Within r2SCAN molecular dynamics, the recoil ejection of F from the surface of rearranged form of amorphous HfO2 with F (kick along the outward normal to the F atom, which has 1 F-Hf bond to the surface and is outermost, 1.19 nm² cell at 0 K, one trajectory after a recoil of 7.929 eV) (remark: the fragment may still share charge with the slab where its flight was stopped; a learned potential made the glass) is found to have an E$_⊥$(F) at t = 6.23 fs of 6.33 eV, an E$_⊥$(F) at t = 13.47 fs of 4.50 eV, an E$_⊥$(F) at t = 20.51 fs of 3.43 eV, an E$_⊥$(F) at t = 30.24 fs of 2.57 eV, an E$_⊥$(F) at t = 41.34 fs of 2.07 eV and an E$_⊥$(F) at t = 51.42 fs of 1.81 eV.